Computed values

Q: What does RPBE ΔSCF on r2SCAN+rVV10 geometries give for a surface Ru atom (bonded to H, O and 9 Ru; 1.1 Å below the adsorbate-free surface's top heavy atom; one of 2 alike) beside reacted BH3 (split into BH2 (on O and Ru) and H (on Ru)) on Ru(0001)-(2×2) with 0.25 ML of O in hcp sites (coverage 0.99 × 10¹⁴ cm⁻²) (remark: its lab check passed, but had no case like this; other products may be lower)?
A: The core-level Ru 3d5/2 binding energy (from the Fermi level, calibrated to one measured line) is 279.97 eV and the core-level Ru 3d5/2 binding-energy shift (relative to the substrate's own line) is -0.02 eV.